First-principles data

We ran ωB97X-D3(BJ) on the transition state of the gas-phase ligand exchange WH2Cp2 + SiH2I2 → WHCp2I + SiH3I (singlet pathway) and found that its breaking W–H bond length is 2.20 Å, its Mayer bond index of the breaking W···H bond is 0.23, its breaking Si–I bond length is 2.95 Å, its Mayer bond index of the breaking Si···I bond is 0.43, its length of the developing tungsten–iodine bond is 3.47 Å and its Mayer bond order between the bond-forming W and I atoms is 0.43.
We ran ωB97X-D3(BJ) on the transition state of the gas-phase protolysis WHCp2(OH) + H2O → WCp2(OH)2 + H2 (singlet pathway) and found that its breaking W–H bond length is 1.89 Å, its Mayer bond index of the breaking W···H bond is 0.42, its breaking H–O bond length is 1.44 Å, its Mayer bond index of the breaking H···O bond is 0.24, its length of the developing tungsten–oxygen bond is 2.12 Å and its Mayer bond order between the bond-forming W and O atoms is 0.64.